{"compound": "the gas-phase reaction Pt(MeCp)(CH3)3 → Pt(MeCp)(CH3)2 + CH3", "method": "a collision-limit estimate on CCSD(T)//PBE0-D3(BJ) with Lindemann falloff", "remark": "not checked against measurements", "log10 of an upper bound on the rate constant in s⁻¹ (300 °C, in 100 Pa of N2)": -1.7}